First-principles data

Compound & System & Theory & Remark & Result \\
\hline
MFM capacitor at V = 0 (film: Pca21 Hf0.5Zr0.5O2 (001), both electrodes: W (110)) & 8 cation planes thick, ordered alloy, bcc W strained to fit the film, single domain, polarization counted from cubic fluorite, with Ga in place of all the outermost cations and 1/2 O removed for each outermost cation at its top interface, polarized away from the top interface, at the interface that the polarization points away from & r²SCAN+rVV10 & not checked against measurements; an interface reacted; the film reconstructed here & vertical distance between the outermost film cations and the electrode's surface plane 2.64 Å; electrode rumpling (first atomic layer) 0.38 Å; net charge of the nearer electrode half by Bader partitioning, normalised to interface area 4.33 e/nm²; mean Bader charge on the outermost oxygen atoms of the film -1.15 e; maximum protrusion of film oxygen beyond the film's outermost cations 1.51 Å \\
wurtzite Al0.67Sc0.33N(0001) film sandwiched between Ti-terminated TiN(111) electrodes under short-circuit conditions & 8 cation planes thick, ordered alloy with zigzag chains of the rarer cation, rock-salt TiN strained to fit the film, abrupt single-domain model, with 1 N removed and 1 O added for each outermost cation at its top interface, polarized away from the top interface, at the interface that the polarization points away from & r²SCAN+rVV10 & not checked against measurements; the electrode is strained by up to 5.6% & vertical distance between the outermost film cations and the electrode's surface plane 2.53 Å; electrode rumpling (first atomic layer) 0.27 Å; net charge of the nearer electrode half by Bader partitioning, normalised to interface area 3.69 e/nm²; mean Bader charge on the outermost oxygen atoms of the film -1.60 e; maximum protrusion of film oxygen beyond the film's outermost cations 1.21 Å \\
MFM capacitor at V = 0 (film: Pca21 HfO2 (001), both electrodes: Mo (110)) & 8 cation planes thick, bcc Mo strained to fit the film, abrupt single-domain model, polarization counted from cubic fluorite, with 1 O removed for each outermost cation at its top interface, polarized toward the top interface, at the interface that the polarization points away from & r²SCAN+rVV10 & not checked against measurements & vertical distance between the outermost film cations and the electrode's surface plane 2.75 Å; electrode rumpling (first atomic layer) 0.29 Å; net charge of the nearer electrode half by Bader partitioning, normalised to interface area 2.85 e/nm²; mean Bader charge on the outermost oxygen atoms of the film -1.25 e; maximum protrusion of film oxygen beyond the film's outermost cations 1.44 Å \\
a shorted capacitor of polar (Pca21) ZrO2 (001) between W(110) electrodes & 8 cation planes thick, bcc W strained to fit the film, abrupt single-domain model, polarization counted from cubic fluorite, with 1/2 N added for each outermost cation at its top interface, polarized toward the top interface, at the interface that the polarization points toward & r²SCAN+rVV10 & not checked against measurements; the film reconstructed here & vertical distance between the outermost film cations and the electrode's surface plane 2.69 Å; electrode rumpling (first atomic layer) 0.59 Å; net charge of the nearer electrode half by Bader partitioning, normalised to interface area 4.61 e/nm²; mean Bader charge on the outermost nitrogen atoms of the film -1.48 e; mean Bader charge on the outermost oxygen atoms of the film -1.27 e; maximum protrusion of film nitrogen beyond the film's outermost cations 1.52 Å \\
MFM capacitor at V = 0 (film: Pca21 HfO2 (111), both electrodes: Ru (0001)) & 8 cation planes thick, hcp Ru strained to fit the film, abrupt single-domain model, polarization counted from cubic fluorite, at the interface that the polarization points away from & r²SCAN+rVV10 & not checked against measurements & vertical distance between the outermost film cations and the electrode's surface plane 2.90 Å; electrode rumpling (first atomic layer) 0.14 Å; net charge of the nearer electrode half by Bader partitioning, normalised to interface area 1.29 e/nm²; mean Bader charge on the outermost oxygen atoms of the film -1.24 e; maximum protrusion of film oxygen beyond the film's outermost cations 0.98 Å \\
Pt(111)/wz-Al0.67Sc0.33N(0001)/Pt(111) heterostructure under short-circuit conditions & 8 cation planes thick, ordered alloy with zigzag chains of the rarer cation, fcc Pt strained to fit the film, abrupt single-domain model, with Al in place of the metal of the electrode's first plane at its top interface, polarized toward the top interface, at the interface that the polarization points toward & r²SCAN+rVV10 & not checked against measurements; an electrode reconstructed & vertical distance between the outermost film cations and the electrode's surface plane 2.71 Å; electrode rumpling (first atomic layer) 0.02 Å; net charge of the nearer electrode half by Bader partitioning, normalised to interface area -2.81 e/nm²; mean Bader charge on the outermost nitrogen atoms of the film -2.24 e; maximum protrusion of film nitrogen beyond the film's outermost cations -0.51 Å \\
a shorted capacitor of polar (Pca21) Hf0.5Zr0.5O2 (001) on Ti-ended TiN(111) and under Ta-ended TaN(111) & 8 cation planes thick, ordered alloy, rock-salt TiN and rock-salt TaN strained to fit the film, abrupt single-domain model, polarization counted from cubic fluorite, polarized away from the top interface, at the interface that the polarization points toward & r²SCAN+rVV10 & not checked against measurements; an electrode reconstructed; the film became distorted at an interface; the film reconstructed here & vertical distance between the outermost film cations and the electrode's surface plane 2.63 Å; electrode rumpling (first atomic layer) 0.19 Å; net charge of the nearer electrode half by Bader partitioning, normalised to interface area 5.80 e/nm²; mean Bader charge on the outermost oxygen atoms of the film -1.41 e; maximum protrusion of film oxygen beyond the film's outermost cations 1.55 Å \\
MFM capacitor at V = 0 (film: Pca21 Hf0.5Zr0.5O2 (001), both electrodes: Mo (110)) & 8 cation planes thick, ordered alloy, bcc Mo strained to fit the film, abrupt single-domain model, polarization counted from cubic fluorite, with Nb in place of the metal of the electrode's first plane at its top interface, polarized away from the top interface, at the interface that the polarization points toward & r²SCAN+rVV10 & not checked against measurements & vertical distance between the outermost film cations and the electrode's surface plane 2.55 Å; electrode rumpling (first atomic layer) 0.36 Å; net charge of the nearer electrode half by Bader partitioning, normalised to interface area 0.22 e/nm²; mean Bader charge on the outermost oxygen atoms of the film -1.26 e; maximum protrusion of film oxygen beyond the film's outermost cations 1.13 Å \\
FE Hf0.5Zr0.5O2(111) (Pca2_1) between (111)-oriented platinum plates with no voltage across them & 6 cation planes thick, ordered alloy, fcc Pt strained to fit the film, abrupt single-domain model, polarization counted from cubic fluorite, with 1/2 O added for each outermost cation at its top interface, polarized away from the top interface, at the interface that the polarization points away from & r²SCAN+rVV10 & not checked against measurements; an electrode reconstructed & vertical distance between the outermost film cations and the electrode's surface plane 3.38 Å; electrode rumpling (first atomic layer) 0.77 Å; net charge of the nearer electrode half by Bader partitioning, normalised to interface area 3.76 e/nm²; mean Bader charge on the outermost oxygen atoms of the film -1.10 e; maximum protrusion of film oxygen beyond the film's outermost cations 2.23 Å \\
short-circuited TiC(111)/HfO2(001)/TiC(111) capacitor with a polar Pca2_1 film and C-terminated electrodes & 8 cation planes thick, rock-salt TiC strained to fit the film, single domain, polarization counted from cubic fluorite, at the interface that the polarization points away from & r²SCAN+rVV10 & not checked against measurements; an electrode reconstructed; an interface reacted & vertical distance between the outermost film cations and the electrode's surface plane 1.69 Å; electrode rumpling (first atomic layer) 0.91 Å; net charge of the nearer electrode half by Bader partitioning, normalised to interface area 3.30 e/nm²; mean Bader charge on the outermost oxygen atoms of the film -1.29 e; maximum protrusion of film oxygen beyond the film's outermost cations 2.20 Å \\
shorted capacitor of tetragonal (P42/nmc) HfO2 (100) between RuAl(110) electrodes & 8 cation planes thick, clamped to the polar phase's lattice, pseudocubic indices, fourfold axis in the plane along the polar phase's long axis, CsCl-type RuAl strained to fit the film, abrupt single-domain model, at the narrower of its two interfaces & r²SCAN+rVV10 & not checked against measurements; the film's middle turned polar; the film reconstructed here & vertical distance between the outermost film cations and the electrode's surface plane 2.54 Å; electrode rumpling (first atomic layer) 0.48 Å; net charge of the nearer electrode half by Bader partitioning, normalised to interface area 2.65 e/nm²; mean Bader charge on the outermost oxygen atoms of the film -1.42 e; maximum protrusion of film oxygen beyond the film's outermost cations 1.25 Å \\
a shorted capacitor of wurtzite ZnO (0001) between WSi2(110) electrodes & 8 cation planes thick, tetragonal WSi2 strained to fit the film, abrupt single-domain model, at the interface that the polarization points toward & r²SCAN+rVV10 & not checked against measurements; the electrode is strained by up to 5.8% & vertical distance between the outermost film cations and the electrode's surface plane 2.51 Å; electrode rumpling (first atomic layer) 0.35 Å; net charge of the nearer electrode half by Bader partitioning, normalised to interface area -0.74 e/nm²; mean Bader charge on the outermost oxygen atoms of the film -1.25 e; maximum protrusion of film oxygen beyond the film's outermost cations -0.66 Å \\
a shorted capacitor of polar (Pca21) Hf0.5Zr0.5O2 (001) between Ti-ended TiN(111) electrodes & 8 cation planes thick, ordered alloy, rock-salt TiN strained to fit the film, abrupt single-domain model, polarization counted from cubic fluorite, with 1/2 O removed and 1/2 N added for each outermost cation at its top interface, polarized away from the top interface, at the interface that the polarization points away from & r²SCAN+rVV10 & not checked against measurements; the film became distorted at an interface & vertical distance between the outermost film cations and the electrode's surface plane 2.77 Å; electrode rumpling (first atomic layer) 0.15 Å; net charge of the nearer electrode half by Bader partitioning, normalised to interface area 6.80 e/nm²; mean Bader charge on the outermost nitrogen atoms of the film -1.80 e; mean Bader charge on the outermost oxygen atoms of the film -1.38 e; maximum protrusion of film nitrogen beyond the film's outermost cations 1.51 Å \\
short-circuited capacitor of tetragonal P4mm PbZr0.5Ti0.5O3(001) with TiN(001) electrodes & 17 cation planes thick, ending in PbO, ordered alloy, rock-salt TiN strained to fit the film, abrupt single-domain model, at the interface that the polarization points away from & r²SCAN+rVV10 & not checked against measurements; the electrode is strained by up to 5.5% & vertical distance between the outermost film cations and the electrode's surface plane 2.84 Å; electrode rumpling (first atomic layer) 0.80 Å; net charge of the nearer electrode half by Bader partitioning, normalised to interface area 2.95 e/nm²; mean Bader charge on the outermost oxygen atoms of the film -1.22 e; maximum protrusion of film oxygen beyond the film's outermost cations 0.61 Å \\
a shorted capacitor of wurtzite Ga0.67Sc0.33N (0001) between CoAl(110) electrodes & 8 cation planes thick, ordered alloy with zigzag chains of the rarer cation, CsCl-type CoAl strained to fit the film, abrupt single-domain model, at the interface that the polarization points away from & r²SCAN+rVV10 & not checked against measurements; the electrode is strained by up to 6.6% & vertical distance between the outermost film cations and the electrode's surface plane 2.53 Å; electrode rumpling (first atomic layer) 0.25 Å; net charge of the nearer electrode half by Bader partitioning, normalised to interface area 4.92 e/nm²; mean Bader charge on the outermost nitrogen atoms of the film -1.69 e; maximum protrusion of film nitrogen beyond the film's outermost cations 0.94 Å \\
a shorted capacitor of tetragonal (P4mm) PbTiO3 (001) between Ir(001) electrodes & 16 cation planes thick, ending in TiO2 below and PbO above, fcc Ir strained to fit the film, abrupt single-domain model, polarized away from the top interface, at the interface that the polarization points toward & r²SCAN+rVV10 & not checked against measurements & vertical distance between the outermost film cations and the electrode's surface plane 1.92 Å; electrode rumpling (first atomic layer) 0.00 Å; net charge of the nearer electrode half by Bader partitioning, normalised to interface area -0.36 e/nm²; mean Bader charge on the outermost oxygen atoms of the film -1.17 e; maximum protrusion of film oxygen beyond the film's outermost cations -0.22 Å \\
ferroelectric orthorhombic (Pca2_1) Hf0.5Zr0.5O2(001) sandwiched between short-circuited Si-terminated CoSi2(001) electrodes & 8 cation planes thick, ordered alloy, fluorite-type CoSi2 strained to fit the film, abrupt single-domain model, polarization counted from cubic fluorite, with 1/2 F added for each outermost cation at its top interface, polarized toward the top interface, at the interface that the polarization points toward & r²SCAN+rVV10 & not checked against measurements; the electrode is strained by up to 5.1% & vertical distance between the outermost film cations and the electrode's surface plane 2.63 Å; electrode rumpling (first atomic layer) 0.29 Å; net charge of the nearer electrode half by Bader partitioning, normalised to interface area 3.07 e/nm²; mean Bader charge on the outermost fluorine atoms of the film -0.81 e; mean Bader charge on the outermost oxygen atoms of the film -1.48 e; maximum protrusion of film fluorine beyond the film's outermost cations -0.08 Å \\
Mo(110)/wz-Al0.67Sc0.33N(0001)/Mo(110) heterostructure under short-circuit conditions & 8 cation planes thick, ordered alloy with zigzag chains of the rarer cation, at +2% biaxial strain, bcc Mo strained to fit the film, abrupt single-domain model, at the interface that the polarization points away from & r²SCAN+rVV10 & not checked against measurements; the electrode is strained by up to 5.7% & vertical distance between the outermost film cations and the electrode's surface plane 2.50 Å; electrode rumpling (first atomic layer) 0.28 Å; net charge of the nearer electrode half by Bader partitioning, normalised to interface area 2.87 e/nm²; mean Bader charge on the outermost nitrogen atoms of the film -2.01 e; maximum protrusion of film nitrogen beyond the film's outermost cations 0.84 Å \\